formula; symmetry; experiment; method; result
C2GaTa3; P6_3/mmc; -; r2SCAN; "density 13.44 g/cm³; energy above competing phases -23 meV/atom; cohesive energy 7.63 eV/atom; states at Fermi level 0.08 per eV per atom"
I2NiSe3; P-1; -; r2SCAN+rVV10; "density 5.21 g/cm³; energy above competing phases 127 meV/atom; cohesive energy 2.70 eV/atom"
CdCl2-type Cl2Mg; -; density 2.3 g/cm³ (298 K); vdW-DF-cx; "density 2.31 g/cm³; energy above competing phases -977 meV/atom"
I2Pb; Fd-3m; I2Pb (P-3m1): density 6.2 g/cm³ (300 K), cohesive energy 2.02 eV per atom (heats of formation); PBE; "density 5.26 g/cm³; energy above competing phases -674 meV/atom; cohesive energy 2.53 eV/atom"
H2V; I4/mmm; H2V (Fm-3m): density 4.55 g/cm³, cohesive energy 3.42 eV per atom; r2SCAN; "density 4.44 g/cm³; energy above competing phases -121 meV/atom; cohesive energy 3.40 eV/atom; states at Fermi level 0.41 per eV per atom"
FORh; Pmn2_1; -; r2SCAN; "density 6.86 g/cm³; energy above competing phases 14 meV/atom; cohesive energy 4.34 eV/atom"
Al3Hf2V; P6_3/mmc; -; r2SCAN; "density 7.78 g/cm³; cohesive energy 5.15 eV/atom; states at Fermi level 0.25 per eV per atom"
LaRh3ZnSi; P-6m2; -; r2SCAN; "density 8.86 g/cm³; cohesive energy 5.26 eV/atom; states at Fermi level 0.533 per eV per atom"
Cu3F17Zr2; R-3m; -; r2SCAN; "density 3.68 g/cm³; energy above competing phases 60 meV/atom; cohesive energy 4.41 eV/atom"
Cs2MnO3; I212121; -; r2SCAN+U; density 5.24 g/cm³
Nb2Se3S; R3m; -; optB86b-vdW; "density 5.95 g/cm³; states at Fermi level 0.988 per eV per atom"
zircon O4ScV; -; density 3600 kg/m³; r2SCAN; "density 3.78 g/cm³; energy above competing phases -55 meV/atom; cohesive energy 6.48 eV/atom"
CoMnMoO6; P-421m; -; PBE+U; "density 5.29 g/cm³; states at Fermi level 0.05 per eV per atom"
Co4LaNi5Zn4; I4/mcm; -; r2SCAN; "density 8.36 g/cm³; cohesive energy 3.86 eV/atom; states at Fermi level 0.652 per eV per atom"
NaCaTiOsO6; P21; -; r2SCAN+U; "density 5.92 g/cm³; energy above competing phases -1 meV/atom"
BaCuP3Zn3; Cmc2_1; -; PBE; "density 5.32 g/cm³; energy above competing phases 18 meV/atom; cohesive energy 2.89 eV/atom; states at Fermi level 0.01 per eV per atom"
Al3Au2Sr; P6/mmm; -; PBE; "density 7.64 g/cm³; cohesive energy 3.54 eV/atom; states at Fermi level 0.33 per eV per atom"
B3LaO6; C2; B3LaO6 (monoclinic, C2/c): density 4.18 g/cm³ (single crystal); r2SCAN; "density 4.35 g/cm³; energy above competing phases 57 meV/atom; cohesive energy 6.88 eV/atom"
Al2SSe2; Imm2; -; r2SCAN+rVV10; "density 3.40 g/cm³; energy above competing phases 19 meV/atom; cohesive energy 4.26 eV/atom"
FeMn2Pt; Immm; -; r2SCAN; "density 10.88 g/cm³; cohesive energy 4.52 eV/atom; states at Fermi level 0.697 per eV per atom"
KSe2Tl; R-3m; -; r2SCAN; "density 5.75 g/cm³; energy above competing phases 91 meV/atom; cohesive energy 2.71 eV/atom"
Li3CrCl6; C2/m; -; r2SCAN+rVV10; "density 2.48 g/cm³; energy above competing phases 38 meV/atom; cohesive energy 3.52 eV/atom"
BeTiO3; R-3c; -; PBE; "density 3.77 g/cm³; energy above competing phases 156 meV/atom; cohesive energy 6.45 eV/atom"
RbCuFeF6; P1; -; r2SCAN+rVV10; "density 3.91 g/cm³; energy above competing phases 16 meV/atom; cohesive energy 4.19 eV/atom"